compound	space group	case	functional	remark	conductance per unit width in the ballistic limit (Fermi energy shifted by -0.2 eV) [G₀/nm]	conductance per unit width in the ballistic limit (Fermi energy shifted by -0.1 eV) [G₀/nm]	conductance per unit width in the ballistic limit (Fermi energy shifted by +0.1 eV) [G₀/nm]	conductance per unit width in the ballistic limit (Fermi energy shifted by +0.2 eV) [G₀/nm]
nickel monosilicide (NiSi)	Pnma	freestanding 0.84 nm (001) film, 12 atomic layers, Si termination top and bottom, bulk-truncated d12(Si–Ni) = 0.59 Å, ordered F adatoms (5.9 nm⁻²) on the top face only, 300 K, I ∥ [100]	r2SCAN meta-GGA	not checked against measurements	4.51	4.81	3.74	3.86